[r2SCAN+rVV10] Li5O2(O2) (space group C2/m, #12): ΔE_f = -1.6 eV atom⁻¹